1. In2MoO6 [P42/mnm], (001) surface, 19.3 Å film: r2SCAN ionization potential 4.88 eV
2. (11-20)-oriented rhombohedral Ga5As4Sb surface [R3m], thickness t = 6.2 Å: PBE ionization potential 4.92 eV
3. orthorhombic silver nitrite [Imm2], 2D sheet, number of layers: 5: LDA ionization potential 6.46 eV
4. In4TeS3, 2D sheet: HSE06 (remark: doubtful) ionization potential 6.07 eV
5. ScAlN2 [R-3m], (11-20) surface, 7.6 Å film: PBE ionization potential 3.69 eV
6. LiO4Br, Se_Br center in a sheet, on 1 of 4 sublattice sites: PBEsol ionization potential 8.38 eV
7. (110)-oriented pyrite-type zinc diselenide surface [Pa-3], thickness t = 4.4 Å: HSE06@PBE ionization potential 5.84 eV
8. (010)-oriented monoclinic GeSiO4 surface [P2_1/c], thickness t = 8.7 Å: revPBE+D3 ionization potential 8.07 eV
9. (110)-oriented zinc-blende SiGe surface, 9.8 Å layer with hydrogen surface passivation: PBE ionization potential 4.53 eV
10. Pt4SeS7, sheet: PBEsol (remark: doubtful) ionization potential 6.32 eV
11. (11-20)-oriented trigonal CdZnSe2 surface [P3m1], thickness t = 6.2 Å: vdW-DF2 ionization potential 6.15 eV
12. CuPt-ordered InGaSb2 [R3m], (11-20) surface, 9.1 Å film: PBE+D3(BJ) ionization potential 4.56 eV
13. (100)-oriented tetragonal gallium orthophosphate surface [I-4], thickness t = 7.5 Å: MS2 ionization potential 8.63 eV
14. Bi2InSbTe6, neutral Sb_Te center (next to 1 Bi and 2 In) in a sheet, 20-atom host supercell: PBE0@PBE (remark: doubtful) ionization potential 5.67 eV
15. In2Ga2As3Sb [R3m], (11-20) surface, 10.6 Å film: r2SCAN ionization potential 5.01 eV
16. cesium iodide, (110) thin film, ≈11 Å thick, Cs → Tl substitution at the outermost Cs sites: AM05 ionization potential 5.56 eV